Compound & System & Functional & Remark & Result \\
\hline
a-SiO$_{2}$ slab with 4.1 surface OH per nm² & reaction O-H* + Ru(cymene)(chd) → O-Ru(chd)(cymene·H)* (Ru(cymene)(chd) = (1,3-cyclohexadiene)(p-cymene)ruthenium) at a full inhibitor layer of acetic acid (bound by AcOH + OH* → C2H3O2* + H2O; 3.4 per nm²), 1.45 nm² surface unit cell, gas-phase pressure of 10 Pa & transition-state theory on r2SCAN+rVV10 & not checked against measurements; an unconfirmed saddle; one patch of a glass that a learned potential made; the product can fall back, so it assumes a further step that takes 1 s; the slab has a lower form; with estimated vibrations & log10 of the net rate per site in s⁻¹, ignoring competing reactions (150 °C) -31.1; log10 of the net rate per site in s⁻¹, ignoring competing reactions (250 °C) -28.3; log10 of the net rate per site in s⁻¹, ignoring competing reactions (350 °C) -26.3 \\
clean (0001) facet of Ru & reaction [C6H17N2Si]* + Ru(tmm)(CO)3 → [C6H17N2Si]Ru(tmm)(CO)2* + CO (Ru(tmm)(CO)3 = tricarbonyl(trimethylenemethane)ruthenium) at a full inhibitor layer of bis(dimethylamino)dimethylsilane (bound by SiMe2(NMe2)2 → SiC6H17N2* + ½ H2; 1.9 per nm²), 1.57 nm² surface unit cell, gas-phase pressure of 10 Pa & transition-state theory on rev-vdW-DF2//r2SCAN+rVV10 & not checked against measurements; an unconfirmed saddle; with estimated vibrations & log10 of the net rate per site in s⁻¹, ignoring competing reactions (150 °C) -19.1; log10 of the net rate per site in s⁻¹, ignoring competing reactions (250 °C) -15.7; log10 of the net rate per site in s⁻¹, ignoring competing reactions (350 °C) -13.4 \\
amorphous Si3N4 with 4.3 NH2 and 4.3 NH per nm² & reaction Ru(tmm)(CO)3 → Ru(tmm)(CO)2* + CO (Ru(tmm)(CO)3 = tricarbonyl(trimethylenemethane)ruthenium) at a full inhibitor layer of butanoic acid (bound by nPrCOOH + NH2* → C4H7O2* + NH3; 4.3 per nm²), less one molecule per cell,, 1.16 nm² cell, gas at 10 Pa & transition-state theory on ωB97M-V//r2SCAN+rVV10 & not checked against measurements; its edge-sharing tetrahedra may be unusually reactive; one patch of a glass that a learned potential made; the slab has a lower form; with estimated vibrations & log10 of the net rate per site in s⁻¹, ignoring competing reactions (150 °C) -17.1; log10 of the net rate per site in s⁻¹, ignoring competing reactions (250 °C) -13.9; log10 of the net rate per site in s⁻¹, ignoring competing reactions (350 °C) -11.7 \\
amorphous HfO2 with 6.7 OH per nm² & reaction MoO2Cl2 → MoO2Cl* + Cl* at a full inhibitor layer of butylphosphonic acid (bound by BuPO3H2 + OH* → PC4H10O3* + H2O; 3.3 per nm²), 1.19 nm² cell, gas at 10 Pa & transition-state theory on optB88-vdW//r2SCAN+rVV10 & not checked against measurements; an unconfirmed saddle; one patch of a glass that a learned potential made; the product can fall back, so it assumes a further step that takes 1 s; with estimated vibrations & log10 of the net rate per site in s⁻¹, ignoring competing reactions (250 °C) -7.0; log10 of the net rate per site in s⁻¹, ignoring competing reactions (400 °C) -8.5; log10 of the net rate per site in s⁻¹, ignoring competing reactions (550 °C) -9.4 \\